Calculated properties

ordered InP0.5As0.5 [Pmc21]; hybrid DFT (HSE06); hole effective mass (harmonic mean over directions): 0.170 m_0